DFT results

formula  case  method  remark  result
amorphous Si3N4 with 4.3 NH2 and 4.3 NH per nm², carrying the product of N-H* + Ru(C6H6)(chd) → N-Ru(C6H6)(chd·H)*  reaction Ru(C6H6)(chd·H)* + H2 → Ru(chd·H)(H2)* + C6H6 (with the co-reactant's H-H bond parted), 1.16 nm² cell  optB88-vdW//r2SCAN+rVV10  not checked against measurements; a lower path may exist; its edge-sharing tetrahedra may be unusually reactive; one patch of a glass that a learned potential made; the precursor's own reaction is doubtful; the slab has a lower form  activation barrier (from the adsorbed state) 0.48 eV; transition-state energy (relative to the separated reactants) 0.31 eV
MoI4/NH3 thermal ALD process for Mo on Mo(110)  doses: 10 Pa for 2 s then 100 Pa for 10 s, with 5 s purges  a mean-field microkinetic model on optB88-vdW//rev-vdW-DF2 (worse than guessing on published processes)  this model missed its lab check; no growth of Mo, with solid MoN favoured; that may be false, as this functional puts deposition too far uphill; not yet steady  net Mo growth per cycle (100 °C) 0.00 atoms/nm²
interstitial O in amorphous In2O3  at a site where it rests at charge 0 as a peroxide ion, with O bonded to In at 2.13 Å, In at 2.32 Å, and O bonded to In at 2.18 Å, In at 2.20 Å, In at 2.47 Å  HSE06 (relaxed in HSE06)  a learned potential made the glass; not checked against measurements, and a related check on crystals missed; one site in one model  effective correlation energy U 0.23 eV
S substituting for Ni at the Σ7 (321)[-111] symmetric tilt grain boundary in CsCl-type NiAl  1.09 solute atoms per nm²  PBEsol  not checked against measurements  segregation energy from the same sort of site in bulk NiAl (negative if bound) (most stable site) -1.44 eV